DFT results

[HSE06] FePtGaO6 (P-31c): calculated energy gap = 0.55 eV
[r2SCAN] Ca2ZnCrN4 (Pmn2_1) (remark: elastically unstable): mass density = 3.98 g cm⁻³
[r2SCAN] B2 AuCd: N(E_F) with SOC = 0.25 per eV per atom
[r2SCAN] Ag8AlSn2 (P-1): volume per atom = 18.3 Å³/atom
[r2SCAN] PrAgPb (P6_3mc): Bader volume averaged over Pr sites = 23.0 Å³, Bader volume averaged over Ag sites = 24.7 Å³, Bader volume averaged over Pb sites = 32.5 Å³
[r2SCAN] Hf2FeCoIr2Al2 (P-4m2): Hf 5d partial density of states at the Fermi level per eV per Hf atom = 0.12, Fe 3d partial density of states at the Fermi level per eV per Fe atom = 0.10, Co 3d partial density of states at the Fermi level per eV per Co atom = 0.18, Ir 5d partial density of states at the Fermi level per eV per Ir atom = 0.10, Al 3p partial density of states at the Fermi level per eV per Al atom = 0.099
[r2SCAN] CrFe3As4 (Pm): formation energy = -0.13 eV atom⁻¹
[r²SCAN+rVV10] Cs3Ce2YS6 (C2/m): m_e* (DOS) = 0.87 mₑ, effective density of states in the conduction band at 300 K = 2e+19 cm⁻³, CB1–CB2 separation within the CBM spin channel = 0.25 eV, energy of the opposite-spin conduction band minimum above the CBM = 0.09 eV, effective hole mass for density of states calculations = 14 mₑ, effective density of states for holes at T = 300 K = 1.3e+21 cm⁻³
[r2SCAN] Ag6TeS2 (C2/c): effective mass of holes at 9° to the c-axis = 0.14 mₑ, hole mass along the b-axis = 1.3 mₑ, valence-band hole effective mass at an angle of 9° to the reciprocal axis a* = 5.0 mₑ
[r²SCAN+rVV10] KPbBiBr6 (P-31c): ⟨q_Bader⟩(K) = 0.86 e, ⟨q_Bader⟩(Pb) = 1.21 e, ⟨q_Bader⟩(Bi) = 1.54 e, ⟨q_Bader⟩(Br) = -0.60 e
[r2SCAN] La2Ni3AuSi4 (P-4m2): Au 5d electron count per atom (filled states) = 9.5, occupied Au 5d band center relative to the Fermi level = -5.70 eV, Si 3p electron count per atom (filled states) = 3.0, occupied Si 3p band center relative to the Fermi level = -3.29 eV
[r²SCAN+rVV10] Cu2ZnGaTe4 (I-42m): bulk modulus B = 58 GPa